Calculated properties

Crystal  Space group  Method  Alloy formation enthalpy from the P63mc parent compounds BP and BAs [meV/atom]  Harmonic mean of the directional hole effective masses [m_e]
B₄As₃P  P6₃mc, hexagonal  PBEsol  5.524  0.316